First-principles data

Within rev-vdW-DF2, K6O2S (P-31m) (at 6 GPa) (remark: doubtful: the pseudopotential, basis or grid may have caused an error; without LO-TO splitting) is found to have a highest optical phonon frequency at Γ of 404 cm⁻¹.
Ga2Al3Bi5 (I-4m2) was studied in HISS, where its mean atomic volume equals 31.5 Å^3/atom.